Calculations on In2GaZnAu4Ba2 (C222) (+2% biaxial strain parallel to (001)) with MACE-MPA-0 (machine-learned potential) yield an atomic volume of 25.9 Å^3/atom.
With PBEsol, we obtain for TlCdCl (P4/nmm) an atomic volume of 27.8 Å^3/atom.